Simulation summary

crystal & space group & method & mean atomic volume [A^3/atom] \\
\hline
TaTi$_2$Si$_6$ & C222 & GGA-PBEsol & 14 \\